Simulation summary

Cp2Ru on the clean IrO<sub>2</sub>(110) surface, molecular adsorption, coverage 0.83 nm⁻² by r²SCAN+rVV10 (remark: this method missed its lab check; partly dissociated, with a bond stretched by over 18%; distant slab atoms move, so it may depend on the cell's size; the thin slab distorts) => binding energy to the surface (negative if bound) -3.31 eV
TaI<sub>5</sub>/Al-terminated Al<sub>3</sub>Ta(110) with an H precoverage of 17.2 nm⁻², A = 1.4 nm² by r²SCAN+rVV10//rev-vdW-DF2 (remark: the same calculation in rev-vdW-DF2 missed its lab check on clean surfaces; the surface itself rearranges; it may split as it lands; the search may have missed a lower arrangement of the layer; may include a further rebuilding of the surface) => ΔE<sub>ads</sub> (negative for stable adsorption) -2.19 eV
SiH<sub>3</sub>Cl/Si-terminated TaSi<sub>2</sub>(10-12) with an F precoverage of 15.7 nm⁻², A = 1.53 nm² by r²SCAN+rVV10//rev-vdW-DF2 (remark: the same calculation in rev-vdW-DF2 missed its lab check on clean surfaces; the surface itself rearranges; the layer rearranges into a lower form than its reference; an adsorbed state may be short-lived; it may split as it lands; the layer has a lower arrangement that the search missed; the search may have missed a lower arrangement of the layer; may include a further rebuilding of the surface) => ΔE<sub>ads</sub> (negative for stable adsorption) -0.40 eV
SiMe3(NMe2) adsorbed on α-cristobalite SiO2(101) with 4.9 Si-H per nm², molecular adsorption, coverage 0.61 nm⁻² by r²SCAN+rVV10 (remark: not checked against measurements) => binding energy to the surface (negative if bound) -0.43 eV
HBr on clean Ge(111)-(2×2) with adatoms and rest atoms, molecular adsorption, coverage 0.60 nm⁻² by r²SCAN+rVV10 (remark: this method missed its lab check; at best metastable, as a reacted form is lower in r2SCAN+rVV10) => binding energy to the surface (negative if bound) -0.36 eV
Al(N(CH3)2)2(CH3) adsorbed on Al-terminated Al3Ti(110) precovered with 8.6 C per nm², A = 1.4 nm² by rev-vdW-DF2 (remark: this method missed its lab check on clean surfaces; the surface itself rearranges; the layer rearranges into a lower form than its reference; the layer has a lower arrangement that the search missed; may include a further rebuilding of the surface) => ΔE<sub>ads</sub> (negative for stable adsorption) -4.34 eV, shift in adsorption energy vs. the clean surface (positive if weaker) -1.73 eV
SiHCl<sub>3</sub> adsorbed on Si<sub>0.5</sub>Ge<sub>0.5</sub>(100) with OH on the Si and H on the Ge of each dimer, on alternate sides of the row, molecular adsorption, coverage 0.82 nm⁻² by HSE06-D3//r²SCAN+rVV10 (remark: not checked against measurements; one random arrangement of the alloy; at best metastable, as a reacted form is lower in r2SCAN+rVV10) => binding energy to the surface (negative if bound) -0.58 eV
CH<sub>3</sub>OH adsorbed on (321)-oriented molybdenum after prior adsorption of 2.4 C₅H₅ groups per nm², A = 1.67 nm² by r²SCAN+rVV10//rev-vdW-DF2 (remark: the same calculation in rev-vdW-DF2 missed its lab check on clean surfaces; the layer has a lower arrangement that the search missed) => ΔE<sub>ads</sub> (negative for stable adsorption) -0.75 eV
InMe3 adsorbed on GaN(0001), with H on three in four of the top Ga atoms, molecular adsorption, coverage 0.95 nm⁻² by RPBE-D3//r²SCAN+rVV10 (remark: not checked against measurements; the slab has an unscreened polarization field; at best metastable, as a reacted form is lower in r2SCAN+rVV10; a bond of the surface opens) => binding energy to the surface (negative if bound) -0.86 eV
SiH<sub>2</sub>I<sub>2</sub>/Si-terminated NbSi<sub>2</sub>(10-12) with an Cl precoverage of 9.1 nm⁻², A = 1.53 nm² by optB88-vdW//rev-vdW-DF2 (remark: the same calculation in rev-vdW-DF2 missed its lab check on clean surfaces; the surface itself rearranges; the layer rearranges into a lower form than its reference; it may split as it lands; the layer has a lower arrangement that the search missed; the search may have missed a lower arrangement of the layer; may include a further rebuilding of the surface) => ΔE<sub>ads</sub> (negative for stable adsorption) -0.52 eV
H2 adsorbed on fluorinated bixbyite Y2O3(111), with 3.1 bridging F per nm², coverage 0.52 per nm², intact by r²SCAN+rVV10 (remark: not checked against measurements) => binding energy to the surface (negative if bound) -0.16 eV
HNEt2 adsorbed on Si(111), with one H on each top Si atom, molecular adsorption, coverage 0.87 nm⁻² by HSE06-D3//r²SCAN+rVV10 (remark: not checked against measurements) => binding energy to the surface (negative if bound) -0.40 eV
MeOH adsorbed on bare tetragonal W2N(001), of the β-Mo2N type, molecular adsorption, coverage 0.68 nm⁻² by r²SCAN+rVV10 (remark: this method missed its lab check; the surface is metastable, as it has a lower form) => binding energy to the surface (negative if bound) -1.25 eV
SiMe2(NMe2)2 adsorbed on θ-TaN(0001), with a full layer of NH in the places of the next N, molecular adsorption, coverage 1.12 nm⁻² by rev-vdW-DF2 (remark: not checked against measurements; an idealized termination) => binding energy to the surface (negative if bound) -0.54 eV
SiH3N(C(CH3)(NCH(CH3)2))(CH(CH3)2) adsorbed on Ni/Si-terminated NiSi(010) (axes b < a < c) by rev-vdW-DF2 (remark: this method missed its lab check; a lower, chelated state may have been missed) => ΔE<sub>ads</sub> (negative for stable adsorption) -2.29 eV, formation energy w.r.t. CH<sub>4</sub>(g) + NH<sub>3</sub>(g) + SiH<sub>4</sub>(g) + H<sub>2</sub>(g) 4.18 eV
SiH<sub>2</sub>Cl<sub>2</sub> on F-passivated α-Al<sub>2</sub>O<sub>3</sub>(0001) with 5.1 terminal and 5.1 bridging F per nm², molecular adsorption, coverage 0.73 nm⁻² by RPBE-D3//r²SCAN+rVV10 (remark: not checked against measurements; at best metastable, as a reacted form is lower in r2SCAN+rVV10) => binding energy to the surface (negative if bound) -0.26 eV
Rh(acac)(CO)2 adsorbed on Rh(211) precovered with 5.6 CH3 per nm², 1.78 nm² cell, acac: acetylacetonate by RPBE//rev-vdW-DF2 (remark: the same calculation in rev-vdW-DF2 missed its lab check on clean surfaces) => ΔE<sub>ads</sub> (negative for stable adsorption) 1.20 eV
Al(CH<sub>3</sub>)<sub>3</sub> adsorbed on the I-precovered Al-terminated θ-CuAl<sub>2</sub>(001) surface (6.8 I atoms/nm²), A = 1.46 nm² by r²SCAN+rVV10//rev-vdW-DF2 (remark: the same calculation in rev-vdW-DF2 missed its lab check on clean surfaces; the surface itself rearranges) => ΔE<sub>ads</sub> (negative for stable adsorption) -0.55 eV
SiH2Cl2 adsorbed on GaAs(110), with one OH on each top Ga and one H on each top As, coverage 0.74 per nm², intact by RPBE-D3//r²SCAN+rVV10 (remark: not checked against measurements; the surface is metastable, as it has a lower form; at best metastable, as a reacted form is lower in r2SCAN+rVV10) => binding energy to the surface (negative if bound) -0.48 eV
Al(iPr-amd)(C<sub>2</sub>H<sub>5</sub>)<sub>2</sub>* on Ni<sub>2</sub>Al<sub>3</sub>(10-11), Al termination, iPr-amd: N,N'-diisopropylacetamidinate by rev-vdW-DF2 (remark: this method missed its lab check; some starts fell apart, so it may be short-lived) => ΔE<sub>ads</sub> (negative for stable adsorption) -1.77 eV, reaction energy to form it from solid aluminum and gaseous CH<sub>4</sub>, NH<sub>3</sub> and H<sub>2</sub> 6.45 eV
H<sub>2</sub>/TiN(111) (Ti-terminated, clean), molecular adsorption, coverage 1.08 nm⁻² by r²SCAN+rVV10 (remark: this method missed its lab check; the slab's magnetism is unchecked; the slab's magnetism is probably much exaggerated; at best metastable, as a reacted form is lower in r2SCAN+rVV10) => binding energy to the surface (negative if bound) -0.50 eV
CH<sub>3</sub>Cl on the Mo/Si-terminated (110) surface of tetragonal MoSi<sub>2</sub> by rev-vdW-DF2 (remark: this method missed its lab check) => ΔE<sub>ads</sub> (negative for stable adsorption) -0.74 eV, formation energy referenced to gas-phase CH<sub>4</sub>, HCl and H<sub>2</sub> 0.10 eV
Pt(111) slab with adsorbed atomic I by RPBE//rev-vdW-DF2 (remark: the same calculation in rev-vdW-DF2 missed its lab check) => ΔE<sub>ads</sub> (negative for stable adsorption) -2.19 eV, ΔE<sub>f</sub> [HI(g)/H<sub>2</sub>(g) reference] -1.15 eV
SiF<sub>4</sub> on the bare (111) surface of bixbyite In<sub>2</sub>O<sub>3</sub>, molecular adsorption, coverage 0.56 nm⁻² by r²SCAN+rVV10 (remark: not checked against measurements; at best metastable, as a reacted form is lower in r2SCAN+rVV10) => binding energy to the surface (negative if bound) -1.58 eV
WF<sub>6</sub> on m-ZrO<sub>2</sub>(-111) bearing 2.3 singly coordinated OH, 2.3 bridging OH and 2.3 molecular H<sub>2</sub>O per nm², molecular adsorption, coverage 0.75 nm⁻² by RPBE-D3//r²SCAN+rVV10 (remark: not checked against measurements; partly dissociated, with a bond stretched by over 18%; a bond of the surface opens) => binding energy to the surface (negative if bound) -1.38 eV
trisilylamine adsorbed on hydroxylated hexagonal La2O3(0001), with 10.0 OH per nm², molecular adsorption, coverage 0.83 nm⁻² by HSE06-D3//r²SCAN+rVV10 (remark: not checked against measurements; one of several forms of this termination; the surface is metastable, as it has a lower form; a bond of the surface opens) => binding energy to the surface (negative if bound) -1.63 eV
Al(dmap)Cl2 adsorbed on Al/Cu-terminated η2-CuAl(001) (axes b < c < a), dmap: 1-dimethylamino-2-propoxide by optB88-vdW//rev-vdW-DF2 (remark: the same calculation in rev-vdW-DF2 missed its lab check) => ΔE<sub>ads</sub> (negative for stable adsorption) -2.11 eV, formation energy relative to Al(s), CH<sub>4</sub>(g), H<sub>2</sub>O(g), NH<sub>3</sub>(g), HCl(g) and H<sub>2</sub>(g) -1.98 eV
Ir(EtCp)(chd) adsorbed on Ir(111) precovered with 5.6 CO per nm², 1.61 nm² cell, chd: 1,3-cyclohexadiene by RPBE//rev-vdW-DF2 (remark: the same calculation in rev-vdW-DF2 missed its lab check on clean surfaces) => ΔE<sub>ads</sub> (negative for stable adsorption) 0.87 eV, shift in adsorption energy vs. the clean surface (positive if weaker) 0.32 eV
NF<sub>3</sub> adsorbate on a fluorinated anatase TiO<sub>2</sub>(101) slab with 5.2 nm⁻² terminal F and 5.2 nm⁻² bridging F, molecular adsorption, coverage 0.86 nm⁻² by RPBE-D3//r²SCAN+rVV10 (remark: not checked against measurements) => binding energy to the surface (negative if bound) -0.10 eV
Al(111) with adsorbed SF<sub>6</sub> and no other surface species or termination layer, molecular adsorption, coverage 0.91 nm⁻² by rev-vdW-DF2 (remark: the same calculation in r2SCAN+rVV10 missed its lab check; at best metastable, as a reacted form is lower in r2SCAN+rVV10) => binding energy to the surface (negative if bound) -0.21 eV
CH<sub>3</sub>CH<sub>2</sub>I adsorbed on Ru(0001) precovered with 1.3 dmbd per nm², 1.59 nm² cell, dmbd: 2,3-dimethylbutadiene by rev-vdW-DF2 (remark: this method missed its lab check on clean surfaces) => ΔE<sub>ads</sub> (negative for stable adsorption) -1.28 eV
HF on the Si-terminated tetragonal WSi<sub>2</sub>(112) surface at an initial F coverage of 12.1 atoms/nm², A = 1.24 nm² by RPBE//rev-vdW-DF2 (remark: the same calculation in rev-vdW-DF2 missed its lab check on clean surfaces; the surface itself rearranges; an adsorbed state may be short-lived; the layer has a lower arrangement that the search missed; the search may have missed a lower arrangement of the layer; may include a further rebuilding of the surface) => ΔE<sub>ads</sub> (negative for stable adsorption) 0.08 eV, shift in adsorption energy vs. the clean surface (positive if weaker) 0.16 eV